First-principles data

NaAg2SnF8 in P2/m; r2SCAN+rVV10; average on-site plus induced spin moment μ$_{s}$ per Ag 0.50 Bohr magnetons